With SevenNet-l3i5+D3(BJ) (machine-learned potential), we obtain for Cd₃Se₂Te (Cmc2₁) (+2% biaxial strain in the (010) plane) a total energy per atom referenced to zero strain of 5.092 meV per atom and an average of the two in-plane principal stresses (tension taken as positive) of 1.319 GPa.

Calculations on SSeSi (P3m1) (on the lattice of GeSSe) with LDA yield an electron band mass of 0.36 m_e.